Calculations on the LiSrTl4(010) surface [Cmcm, #63] with r²SCAN yield a surface formation energy of 0.48 J/m².
Calculations on the (10-11) surface of CeGa2 [P6/mmm] with r²SCAN yield a surface formation energy of 1.03 J/m².
Calculations on the Al3Th(20-21) surface [P6_3/mmc, #194] with r²SCAN yield a surface formation energy of 1.28 J/m².
With r²SCAN, we obtain for the (210) surface of MgGa2O4 [P4122] a surface formation energy of 1.65 J/m².
Calculations on the Nb4Si5V2(121) surface [Ibam, #72] with r²SCAN yield a surface formation energy of 2.38 J/m².
Calculations on the LaO6SbSr2(010) surface [P2_1/c, #14] with r²SCAN yield a surface formation energy of 1.09 J/m².
Calculations on the NbNiSi(001) surface [Pnma, #62] (spin polarisation off) with r²SCAN yield a surface formation energy of 2.88 J/m².
With r2SCAN+rVV10, we obtain for the (001) surface of BaAg4Te3 [Cmcm] a surface formation energy of 0.47 J/m².
With r2SCAN+rVV10, we obtain for the (100) surface of Hg2CdSe2S [Cmc21] a surface formation energy of 0.28 J/m².
Calculations on the Ag2CaGa(100) surface [Pnma, #62] with r²SCAN yield a surface formation energy of 0.95 J/m².
With r²SCAN, we obtain for the (001) surface of Sr3MoN4 [C2/c] a surface formation energy of 0.75 J/m².
Calculations on the (211) surface of TaW3 [Fm-3m] with r²SCAN yield a surface formation energy of 3.67 J/m².